DFT results

[rev-vdW-DF2] orthorhombic GeF2 (germanium difluoride) (P2_12_12_1, no. 19): average electron effective mass = 1.21 m_0